{"formula": "MoO(N(CH3)2) adsorbate on Mo(111)", "xc": "RPBE//rev-vdW-DF2", "remark": "the same calculation in rev-vdW-DF2 missed its lab check", "E_form (ref. Mo(s), CH4(g), NH3(g), H2O(g), H2(g)) [eV]": 0.33}
{"formula": "RuF adsorbed on Ru(0001) precovered with 5.9 I per nm²", "case": "1.02 nm² cell", "xc": "optB88-vdW//rev-vdW-DF2", "remark": "the same calculation in rev-vdW-DF2 missed its lab check on clean surfaces", "formation energy (reference species: Ru(s), HF(g), H2(g)) [eV]": 0.91, "ΔΔE_ads vs. clean surface (positive = weaker binding) [eV]": 0.79}
{"formula": "surface-bound W(CH3) on silicon-terminated tetragonal WSi2(112)", "xc": "RPBE//rev-vdW-DF2", "remark": "the same calculation in rev-vdW-DF2 missed its lab check", "formation energy (reference species: W(s), CH4(g), H2(g)) [eV]": 1.05}
{"formula": "atomic Co adsorbed on Co/Si-terminated CoSi(100) precovered with 9.4 SiCl per nm²", "case": "supercell area of 1.17 nm²", "xc": "r²SCAN+rVV10//rev-vdW-DF2", "remark": "the same calculation in rev-vdW-DF2 missed its lab check on clean surfaces; the slab's lower magnetic state isn't used", "E_form relative to bulk Co [eV]": -0.47}
{"formula": "B* on Rh(111)", "xc": "rev-vdW-DF2", "remark": "this method missed its lab check", "formation energy w.r.t. BH3(g) + H2(g) [eV]": -1.29}
{"formula": "Ir(111) with adsorbed PF", "xc": "rev-vdW-DF2", "remark": "this method missed its lab check", "E_form (ref. HF(g), PH3(g), H2(g)) [eV]": -2.70}
{"formula": "Ni(CH3NC(CH3)NCH2)(Me-amd) adsorbed on Ni-terminated δ-Ni2Si(100) (axes b < a < c)", "case": "Me-amd: N,N'-dimethylacetamidinate", "xc": "RPBE//rev-vdW-DF2", "remark": "the same calculation in rev-vdW-DF2 missed its lab check", "formation energy (reference phases: Ni(s), CH4(g), NH3(g), H2(g)) [eV]": 10.55}
{"formula": "AlH(CH3)(ads) on Al-terminated CuAl2(001), θ phase", "xc": "rev-vdW-DF2", "remark": "this method missed its lab check", "energy of formation from Al(s) and CH4(g) [eV]": 0.00}